With DFT-PBEsol, we obtain for the Sc-Al compound Sc3Al (P6_3/mmc) a DOS within ~0.2 eV of EF of 1.505 states/eV per atom.
With rev-vdW-DF2, we obtain for an isolated sheet of palladium tungsten oxide PdWO4 (Cmmm) (1-layer slab) a theoretical E_gap of 0.0 eV.
With optB88-vdW, we obtain for AlGe21Si2 (P1) a theoretical HOMO-LUMO gap of 0.000 eV.
Calculations on a neutral gallium monovacancy (site 2 of 3) in indium gallium sulfide InGa3S4 (P3m1) (32-atom cell, μi = μi(pure element)) with DFT (LDA) (remark: doubtful: it includes the strain energy of another functional's geometry) yield a ΔEf of 3.5 eV.